Simulation summary

DFT-LDA run on (0 0 1)-oriented Al3As2Y2 surface in C2/m, No. 12, 14.0 Å slab finished: work function = 3.89 eV